formula	symmetry	method	result
Cu3TaS4	I-42m	the study of doping limits (r2SCAN, against HSE06's band edges)	p-type pinning energy relative to the VBM 0.36 eV; n-type pinning energy below the CBM 0.03 eV
Mn9Cu2Al5	P4mm	r²SCAN	ΔEf -0.21 eV per atom